Simulation summary

Calculations on a nitrogen-for-oxygen substitution neighboring a gallium-for-zirconium substitution (N_O–Ga_Zr) in monoclinic ZrO2 in P21/c, #14 (charge +3, at a 3-fold site of O, C1 symmetry, local vibrational mode: the highest of 2, mainly a stretch of O-N) with r²SCAN (remark: its lab check passed, but had no case like this) yield an isotope shift of the harmonic wavenumber (¹⁵N in place of ¹⁴N at the defect's N) of -23.0 cm-1 and an isotope shift of the harmonic wavenumber (¹⁸O in place of ¹⁶O at an O 1.30 Å from the defect's N) of -26.8 cm-1.
With r²SCAN, we obtain for a silicon-for-zinc substitution neighboring a nitrogen-for-oxygen substitution (Si_Zn–N_O) in wurtzite ZnO (charge +1, Cs symmetry, local vibrational mode: the 8th highest of 10, in a phonon gap) (remark: its lab check passed, but had no case like this) an isotope shift of the harmonic wavenumber (³⁰Si in place of ²⁸Si at the defect's Si) of -0.6 cm-1, an isotope shift of the harmonic wavenumber (¹⁵N in place of ¹⁴N at the defect's N) of -0.9 cm-1 and an isotope shift of the harmonic wavenumber (¹⁸O in place of ¹⁶O at an O 1.69 Å from the defect's Si) of -9.1 cm-1.
Calculations on a nitrogen-for-selenium substitution neighboring an aluminum-for-zinc substitution (N_Se–Al_Zn) in zinc blende ZnSe in F-43m, #216 (charge 0, C3v symmetry, local vibrational mode: the 3rd highest of 4) with r²SCAN yield an isotope shift of the harmonic wavenumber (¹⁵N in place of ¹⁴N at the defect's N) of -2.0 cm-1.
With r²SCAN, we obtain for a beryllium interstitial defect neighboring a magnesium-for-gallium substitution (Be_i–Mg_Ga) in wurtzite GaN in P63mc, #186 (charge +1, Cs symmetry, local vibrational mode: the 7th highest of 8, mostly of atoms other than the defect's Be, in a phonon gap) (remark: its lab check passed, but had no case like this) an isotope shift of the harmonic wavenumber (²⁶Mg in place of ²⁴Mg at a Mg 2.26 Å from the defect's Be) of -4.1 cm-1.
Calculations on a silicon-for-gallium substitution neighboring a nitrogen-for-oxygen substitution (Si_Ga–N_O) in β-Ga2O3 in C2/m, #12 (charge 0, at a 4-fold site of O and a 4-fold site of Ga, Cs symmetry, local vibrational mode: the 3rd highest of 4) with r²SCAN (remark: its lab check passed, but had no case like this; may lie within the host's longitudinal optical band) yield an isotope shift of the harmonic wavenumber (³⁰Si in place of ²⁸Si at the defect's Si) of -5.2 cm-1 and an isotope shift of the harmonic wavenumber (¹⁵N in place of ¹⁴N at the defect's N) of -1.7 cm-1.
Calculations on a hydrogen interstitial defect neighboring an oxygen-for-phosphorus substitution (H_i–O_P) in 3C-GaP (charge +2, Cs symmetry, local vibrational mode: the 4th highest of 4, in a phonon gap) with r²SCAN (remark: its lab check passed, but had no case like this) yield an isotope shift of the harmonic wavenumber (¹⁸O in place of ¹⁶O at the defect's O) of -10.5 cm-1.
Calculations on C on P's site next to O on P's site in zinc-blende InP in F-43m (charge 0, Cs symmetry, local vibrational mode: the 4th highest of 6) with r²SCAN (remark: the structure may be metastable in r2SCAN) yield an isotope shift of the harmonic wavenumber (¹⁸O in place of ¹⁶O at the defect's O) of -20.0 cm-1.
With r²SCAN, we obtain for a nitrogen-for-oxygen substitution neighboring a carbon-for-oxygen substitution (N_O–C_O) in HfZrO4 in Pc, #7 (polar orthorhombic phase, Hf and Zr in alternate (001) planes, charge +3, at a 4-fold site of O and a 3-fold site of O, C1 symmetry, local vibrational mode: the 3rd highest of 3) (remark: its lab check passed, but had no case like this; the structure may be metastable in r2SCAN; may lie within the host's longitudinal optical band) an isotope shift of the harmonic wavenumber (¹⁵N in place of ¹⁴N at the defect's N) of -10.2 cm-1, an isotope shift of the harmonic wavenumber (¹³C in place of ¹²C at the defect's C) of -2.4 cm-1 and an isotope shift of the harmonic wavenumber (¹⁸O in place of ¹⁶O at an O 1.37 Å from the defect's C) of -19.8 cm-1.
With r²SCAN, we obtain for an oxygen vacancy neighboring a boron-for-silicon substitution (V_O–B_Si) in hafnon (HfSiO4) (charge +1, Cs symmetry, local vibrational mode: the 2nd highest of 3) (remark: its lab check passed, but had no case like this; may lie within the host's longitudinal optical band) an isotope shift of the harmonic wavenumber (¹⁰B in place of ¹¹B at the defect's B) of 34.9 cm-1.
With r²SCAN, we obtain for La on Al's site next to interstitial O in α-Al2O3 in R-3c (charge 0, C1 symmetry, local vibrational mode: the highest of 2, mainly a stretch of O-O) (remark: its lab check passed, but had no case like this) an isotope shift of the harmonic wavenumber (¹⁸O in place of ¹⁶O at the defect's O) of -31.3 cm-1 and an isotope shift of the harmonic wavenumber (¹⁸O in place of ¹⁶O at an O 1.43 Å from the defect's O) of -26.4 cm-1.
With r²SCAN, we obtain for a hydrogen interstitial defect neighboring a silicon-for-aluminum substitution (H_i–Si_Al) in B3 AlAs (charge 0, C3v symmetry, local vibrational mode: the 2nd highest of 2, a bend or wag of H across its bond to Si, 2-fold degenerate) an isotope shift of the harmonic wavenumber (D in place of the defect's H) of -252.3 cm-1 and a harmonic H/D wavenumber ratio (D in place of the defect's H) of 1.400.
With r²SCAN, we obtain for a nitrogen-for-oxygen substitution (N_O) in rhombohedral LaAlO3 (charge +3, C1 symmetry, local vibrational mode: the 2nd highest of 3 found about its light atoms) (remark: its lab check passed, but had no case like this) an isotope shift of the harmonic wavenumber (¹⁵N in place of ¹⁴N at the defect's N) of -5.9 cm-1 and an isotope shift of the harmonic wavenumber (¹⁸O in place of ¹⁶O at a nearby O) of -28.5 cm-1.
Calculations on a hydrogen interstitial defect neighboring a nitrogen vacancy (H_i–V_N) in wurtzite AlN (charge -1, C1 but nearly Cs symmetry, local vibrational mode: the 2nd highest of 3) with r²SCAN yield an isotope shift of the harmonic wavenumber (D in place of the defect's H) of -331.4 cm-1 and a harmonic H/D wavenumber ratio (D in place of the defect's H) of 1.342.
Calculations on a hydrogen interstitial defect neighboring a chlorine-for-sulfur substitution (H_i–Cl_S) in tungstenite (WS2) in P63/mmc, #194 (2H polytype, at the measured lattice, charge 0, Cs symmetry, local vibrational mode: the 4th highest of 6, mostly of atoms other than the defect's H, in a phonon gap) with r²SCAN (remark: its lab check passed, but had no case like this) yield an isotope shift of the harmonic wavenumber (³⁷Cl in place of ³⁵Cl at a Cl 1.85 Å from the defect's H) of -5.8 cm-1.
With r²SCAN, we obtain for a phosphorus-for-silicon substitution neighboring a boron-for-germanium substitution (P_Si–B_Ge) in zinc blende SiGe (an ordered alloy, charge 0, C3v symmetry, local vibrational mode: the 4th highest of 5, 2-fold degenerate, in a phonon gap) (remark: its lab check passed, but had no case like this) an isotope shift of the harmonic wavenumber (¹⁰B in place of ¹¹B at the defect's B) of 1.5 cm-1.
With r²SCAN, we obtain for a vacancy of S next to interstitial H in zinc-blende ZnS in F-43m (charge +1, C2v symmetry, local vibrational mode: the highest of 3, an asymmetric Zn-H-Zn stretch) (remark: rough, as the stretch pulls hard on its neighbours) an isotope shift of the harmonic wavenumber (D in place of the defect's H) of -335.1 cm-1 and a harmonic H/D wavenumber ratio (D in place of the defect's H) of 1.410.